Computed values

We ran BEEF-vdW on MoTiSiGe3 (space group C2, no. 5) (-0.75% biaxial strain in the (010) plane) and found that its D(E) averaged from about 0.2 eV below to about 0.2 eV above EF is 0.474 states/eV per atom, its strain energy is 1.827 meV/atom and its ⟨σ∥⟩ (tension positive) is -2.504 GPa.
We ran PET-OMAD-S (machine-learned potential) on stannite Cu2CdSnS4 and found that its incompressibility is 72 GPa.
We ran HSE06 on HfNb2N (space group P4/nmm, no. 129) (+1% biaxial strain in the (001) plane) and found that its theoretical E_gap is 0.0 eV.
When CsIrS2 (space group P6_3/mmc, no. 194) is calculated with r2SCAN, the heat of formation is -0.8 eV/atom.
We ran HSE06+D3 on GaBrI2 (space group P-1) (at 2 GPa) and found that its theoretical minimum direct energy gap is 2.943 eV.
When Sr2CrNbO6 (space group C2/m, no. 12) (+1% uniaxial strain along [010]) is calculated with r2SCAN (remark: not the ground state), the volume per atom is 12 Å³/atom.
When Mo3PdSe8 (space group R-3, no. 148) is calculated with v2-sregTM, the D(E) averaged from about 0.4 eV below to about 0.4 eV above EF is 0.402 states/eV per atom, the spin polarization near the Fermi level is -33.73 % and the largest local magnetic moment (spin contribution) is 1.521 Bohr magnetons.
When LiYPtSi (space group F-43m, no. 216) is calculated with PBEsol (remark: without LO-TO splitting), the highest optical phonon frequency at Γ is 354 cm^-1.
When CaZnSn (space group P6_3mc, no. 186) (at 0.5 GPa) is calculated with HSE06 (remark: without LO-TO splitting), the highest optical phonon frequency at Γ is 226 cm^-1.
When Ag3In2I5 (space group C2/m, no. 12) is calculated with r2SCAN, the volume per atom is 33 Å³/atom.
We ran HSE06 on TiZn2Si (space group P4/mmm, no. 123) (+2% biaxial strain in the (001) plane) and found that its minimum optical phonon frequency ω_min at the Γ point (imaginary modes negative) is 151.9 cm^-1.
We ran HISS on Cd2InPN4 (space group Pmn2_1, no. 31) and found that its theoretical E_gap is 2.2 eV.